Calculated properties

At the r2SCAN level, Be interstitial in a-Cu₅₀Ta₅₀ (starting positions at the largest voids, after relaxation, mean over sites) (remark: a learned potential made the glass) shows a magnetic moment of Be at rest (not at a saddle point) of 0 μB and a separation of the beryllium atom from its closest neighbor in the relaxed state of 2.11 Å.